Computed values

Q: What does optB88-vdW//rev-vdW-DF2 give for Al(iPr-amd)(CH3)2* → Al(CH3)2* + iPr-amd* on Al-terminated NiAl(100) (iPr-amd: N,N'-diisopropylacetamidinate) (remark: this method puts whole depositions too far uphill)?
A: The ΔE_rxn (species adsorbed separately) is -0.41 eV.

Task: estimate the r²SCAN-D4//ωB97X-D3(BJ) result for the entrance-channel complex of the gas-phase ScBr3 + SiHCl3 → Sc(SiCl3)Br2 + HBr silylation (spin multiplicity 1) (remark: not checked against measurements).
Answer: ΔH_298 with respect to the isolated reactants -57.7 kJ mol⁻¹

Q: What does HSE06-D3(BJ)//r²SCAN+rVV10 give for the reaction O-AlMe(OiPr)* + H2O2 → O-Al(OMe)(OiPr)* + H2O (oxidant's insertion; following O-H* + AlMe2(OiPr) → O-AlMe(OiPr)* + CH4; the grafted Al is bonded to one O and one OH of the surface) on α-cristobalite SiO2(101) surface with 4.9 single silanol groups/nm² (simulation cell of area 1.63 nm²) (remark: not checked against measurements)?
A: The activation energy from the adsorbed state is 1.62 eV, the transition state energy E_TS referenced to the non-interacting reactants is 0.81 eV and the reverse reaction barrier, measured from an intermediate is 5.10 eV.

Task: estimate the r²SCAN+rVV10 result for the band of the Al-O stretch of OH bonded to two Al and Hf (the higher in wavenumber of 2 such; one mode per cell) at the reacting site before the step O-H* + (O)2HfCl2* → (O)3HfCl* + HCl (earlier: HfCl4 binds at O-H and loses Cl as HCl, then the grafted group loses Cl as HCl to another O-H) on hydroxylated α-Al2O3(0001), with 15.3 bridging OH per nm² (1.4 nm² cell) (remark: such values missed their lab check in r2SCAN+rVV10; less sure, as it couples to atoms that were held).
Answer: harmonic frequency 687 cm⁻¹

Task: estimate the r²SCAN+rVV10 result for Y+Mo co-substituted Hf0.5Zr0.5O2 with the tetragonal P42/nmc structure (cation-site fractions: 12.5% Y, 6.25% Mo) (cell and ions relaxed to zero stress, single Hf13Zr13Y4Mo2O64 SQS cell) (remark: the tetragonal cell is distorted, and is tetragonal only on average).
Answer: average QTAIM atomic charge of Y 2.26 e, average QTAIM atomic charge of Hf 2.73 e, average QTAIM atomic charge of Zr 2.70 e, average QTAIM atomic charge of Mo 2.84 e and average QTAIM atomic charge of O -1.33 e

Q: What does HSE06 give for a rhodium atom occupying a hafnium lattice site (Rh_Hf) in HfZrO4 (Pc, monoclinic) (spin magnetic moments of 1 and 0 μB in charge states 0 and -1, respectively)?
A: The generalised configuration coordinate offset ΔQ between the 0 and -1 charge states is 1.78 amu^½ Å and the largest shift in atomic position between the relaxed 0 and -1 charge states is 0.15 Å.

Q: What does PBEsol ΔSCF on r²SCAN+rVV10 geometries give for a surface Cu atom (bonded to O; 0.9 Å below the adsorbate-free surface's top heavy atom; one of 4 alike) beside reacted GaMe3 (split into C2H6Ga (on O) and CH3O (with O from the slab, with no bond to the surface)) on bare Cu2O(111) surface (surface coverage 0.81 nm⁻²) (remark: its lab check passed, but had no case like this; another termination may be more stable; the surface is metastable, as it has a lower form; includes a rearrangement of the slab; its calibration, in a metal, may not carry over; other products may be lower; less sure for a transition metal in a compound)?
A: The Cu 2p3/2 BE (vs. E_vac of the adsorbate-free surface, one-point calibration to experiment) is 937.42 eV.

Q: What does RPBE//rev-vdW-DF2 give for N₂H₄* → 2 NH₂* on acac-precovered Ir(111) (3.1 acac/nm²) (1.61 nm² cell, acac: acetylacetonate) (remark: the layer rearranges into a lower form than its reference; the layer has a lower arrangement that the search missed; the search may have missed a lower arrangement of the layer)?
A: The activation energy of the reverse reaction from the separately adsorbed products is 0.86 eV.

Task: estimate the r²SCAN result for Sc on Hf's site next to a vacancy of O in monoclinic HfO2 (P21/c) (charge +1, on the O site with 3 Hf at 2.04 to 2.14 Å) (remark: such values missed their lab check).
Answer: O 1s binding energy shift relative to defect-free bulk in the initial-state approximation (single atom 4.5 Å from the defect centre) 0.44 eV and O 1s binding energy shift relative to defect-free bulk in the initial-state approximation (single atom 5.2 Å from the defect centre) 0.64 eV

Task: estimate the HSE06 result for the fluorine–magnesium complex (F_O–Mg_Zr) in m-ZrO2 (charge 0, spin 1/2, on the O site with 3 Zr at a mean 2.09 Å, about C1 symmetry, nucleus: O with 3 Zr at 2.03 to 2.18 Å, 2.91 Å from the atom with the most spin) (remark: this charge is never the stable one).
Answer: ¹⁷O principal hyperfine coupling constant (smallest in magnitude) 0.29 MHz, intermediate-magnitude principal value of the ¹⁷O hyperfine tensor 0.64 MHz, ¹⁷O principal hyperfine coupling constant (largest in magnitude) -13.6 MHz and core-polarisation term of the isotropic ¹⁷O HFCC 3.84 MHz

Q: What does rev-vdW-DF2 give for the band of the antisymmetric W-F stretch of F bonded to W (one mode per cell) at the reacting site after the step WF6 → WF5* + F* on (2×2)-O/Ru(0001), 0.25 ML in hcp hollow sites (simulation cell of 1.0 nm²) (remark: such values missed their lab check in r2SCAN+rVV10; the product may have lower forms)?
A: The harmonic frequency is 681 cm⁻¹.

Task: estimate the ωB97X-D3(BJ) result for the reactant complex of the gas-phase abstraction Ti(CH3CH(CH3)O)4 + CH3 → Ti(CH3CH(CH3)O)3(CH3C(CH3)O) + CH4 (doublet).
Answer: entropy with respect to the infinitely separated reactants (298 K, 1 bar) -104.6 J/(mol K), Hirshfeld group charge Q of the atoms originating from the first reactant -0.01 e and N_α − N_β on the first reactant fragment 0.04

Task: estimate the r²SCAN result for an O atom (bonded to 3 In; 2.86 Å from the defect) at interstitial H (charge -1; as H on metal; nearest metals Zn at 1.9 Å, Ga at 2.0 Å, In at 2.1 Å, In at 3.1 Å and In at 3.1 Å) in amorphous In-Ga-Zn oxide (In:Ga:Zn = 10:1:1) (remark: such values missed their lab check; a learned potential made the glass; usually not the lowest form at this charge).
Answer: nuclear quadrupole coupling constant C_Q of ¹⁷O 5.42 MHz and EFG asymmetry parameter η 0.23

Task: estimate the r²SCAN+rVV10 result for the non-polar Pbcn phase of HfO2 with 6.25% of the cations replaced by Ca and 12.5% by Nb (cell and ions relaxed to zero stress, single Hf26Nb4Ca2O64 SQS cell) (remark: not checked against measurements).
Answer: ΔE relative to the polar Pca2_1 phase 51.0 meV per formula unit

Q: What does r²SCAN give for an O atom (bonded to 2 In and 1 Ga; 3.62 Å from the defect) at interstitial H (charge +1; as a hydroxyl; nearest metals Ga at 2.3 Å, Zn at 2.4 Å, Zn at 2.4 Å, Ga at 2.7 Å and Zn at 2.7 Å) in a-InGaZnO (In:Ga:Zn = 1:3:2) (remark: not checked against measurements; a learned potential made the glass; without the cell's charged background, about 0.2 eV higher per unit of positive charge; with the core hole its sign may differ)?
A: The O 1s binding energy shift without final-state effects, relative to the O average in the defect-free film is -0.54 eV and the initial-state contribution to the O 1s binding energy shift, referenced to the same atom with no defect present is 0.11 eV.

Task: estimate the PW6B95-D3(BJ)//ωB97X-D3(BJ) result for an intermediate of the gas-phase ligand exchange V(N(CH3)2)4 + AlH3 → VH(N(CH3)2)3 + AlH2(N(CH3)2) (doublet intermediate bearing both the old and the new bond) (remark: not checked against measurements).
Answer: ΔH_298 with respect to the isolated reactants -146.4 kJ mol⁻¹

Task: estimate the HSE06 on r²SCAN+rVV10 geometries result for polar orthorhombic (Pca21) ZrO2 with Al on 6.25% of the cation sites and H on 3.12% of the anion sites (stress-free, one quasi-random Zr30Al2O62H2 cell, lowest unconstrained path found for polarization reversal in 32 formula units).
Answer: calculated band gap E_g (at the transition state) 5.34 eV

Task: estimate the PBEsol on HSE06 geometries result for Tc on Ga's site in beta-Ga2O3 (C2/m) (charge +3, spin 1/2, on the Ga site with 4 O at a mean 1.84 Å, about Cs symmetry, nucleus: Tc with 4 O at 1.73 to 1.76 Å, part of the defect and with the most spin).
Answer: Voronoi atomic spin population ρ 0.624 electrons

Q: What does transition-state theory on rev-vdW-DF2//r²SCAN+rVV10 give for the etch step (*Ge)GeH(OH)2 → *GeH + Ge(OH)2(g) (Ge(OH)2 leaving) on Ge(111) surface with each topmost Ge atom bonded to one H atom (in-plane cell area of 1.25 nm²) (remark: r2SCAN+rVV10 missed its lab check on barriers)?
A: The log10 of the barrier-crossing rate constant in s⁻¹ at 25 °C is -14.1, the log10 of the barrier-crossing rate constant in s⁻¹ at 250 °C is -2.2 and the log10 of the barrier-crossing rate constant in s⁻¹ at 600 °C is 4.1.

Task: estimate the HSE06 ΔSCF on r²SCAN geometries result for the arsenic–magnesium complex (As_C–Mg_C) in diamond (C) (charge -1, atom: C with 3 C at 1.47 to 1.52 Å and 1 Mg at 1.82 Å, 1.8 Å from the defect) (remark: such values missed their lab check; one k-point can split like atoms by about 0.3 eV).
Answer: ΔBE(C 1s) vs. defect-free bulk -3.87 eV

Q: What does ωB97M(2) with measured sublimation enthalpies give for the reaction 1/2 [Al(N(CH3)2)3]2(g) + 1/3 [CuCl]3(g) → Cu(s) + Al(N(CH3)2)2Cl(g) + 1/2 HN(CH3)2(g) + 1/2 CH3NCH2(g) (remark: the same calculation in ωB97M-V missed its lab check)?
A: The reaction enthalpy ΔH at T = 298 K is 0.83 eV.

Task: estimate the PBEsol ΔSCF on r²SCAN geometries result for the phosphorus–yttrium complex (P_Si–Y_Hf) in hafnon (HfSiO4) (charge -2, atom: Y with 8 O at 2.22 to 2.39 Å, part of the defect) (remark: such values missed their lab check, which had only other elements).
Answer: Y 3d core-level binding energy shift relative to substitutional Y on the Hf site in charge state -1 -0.05 eV

Task: estimate the RPBE result for B diffusion along the coherent interface of W(001) with TiN(001) (1:1 coincidence cell, rotation angle 0°, TiN strained by 5.9% and 5.9%) (remark: the same calculation in r2SCAN missed its lab check; an idealized interface).
Answer: substitutional B energy relative to the most stable B site there 1.77 eV and energy of B in the interstitial position above its ground-state configuration there 0.00 eV

Q: What does r²SCAN give for a Zn atom (bonded to 4 O; 2.53 Å from the defect) at interstitial H (charge -1; as a hydroxyl; nearest metals Zn at 2.5 Å, Zn at 2.5 Å, Ga at 2.6 Å, Ga at 2.6 Å and Ga at 2.9 Å) in a-InGaZnO (In:Ga:Zn = 1:2:1) (remark: not checked against measurements; a learned potential made the glass; metals trap two of the electrons, and in HSE06 such forms are almost never as stable as charge +1; includes a lasting rearrangement of the glass; without the cell's charged background, about 0.2 eV higher per unit of positive charge; with the core hole its sign may differ)?
A: The Zn 1s binding energy shift without final-state effects, relative to the Zn average in the defect-free film is -0.18 eV and the initial-state contribution to the Zn 1s binding energy shift, referenced to the same atom with no defect present is -0.31 eV.